vdW-DF-cx predicts that AgCl4Sb (C2/m, monoclinic) (+1% equibiaxial strain in (100)) (remark: doubtful) has a hole mass (harmonic mean over directions) of 2.138 m_e.

DFT (r2SCAN) gives the cadmium zinc telluride CdZnTe2 (P3m1, trigonal) an electron effective mass of 0.11 electron masses.

PET-OMAD-S (machine-learned potential) gives the molybdenum palladium germanide MoPdGe (P4/nmm, tetragonal) a volume of 15.4 Å³ per atom.

DFT-PBEsol gives intermetallic WMo2 (C2/m, monoclinic) (+1% equibiaxial strain in (001)) a volume of 15.6 Å³ per atom.

revPBE gives a sheet of SnPtSe4 an ionization energy of 5.43 eV.

SevenNet-l3i5 (machine-learned potential) gives the sodium potassium telluride Na2KTe3 (P-62m, hexagonal) a shear modulus (Hill average) of 6.24 GPa and a Young's modulus (Hill average) of 16.98 GPa.

r2SCAN+rVV10 predicts that CSiSn2 (Cm, monoclinic) (remark: doubtful: it includes the strain energy of another functional's geometry) has a formation energy of 0.57 eV per atom.

optB88-vdW gives Heusler TiCo2Sn (Fm-3m) a mean Fermi velocity of 2.710 10⁵ m/s, a shear modulus (Hill average) of 73.62 GPa, a Young's modulus (Hill average) of 193.9 GPa, an elastic constant C11 of 248.4 GPa, an elastic constant C12 of 140.6 GPa and an elastic constant C44 of 90.66 GPa.